DFT results

Within r2SCAN+D3(BJ)-ATM+SOC, TiHfSi2(010) surface [No. 26] (t_film = 15.4 Å) (remark: doubtful: it includes the strain energy of another functional's geometry) is found to have a surface energy of 2.79 J/m2.
Within LDA, Ta2AsP(010) surface [No. 44] (t_film = 6.7 Å) is found to have a surface energy of 2.89 J/m2.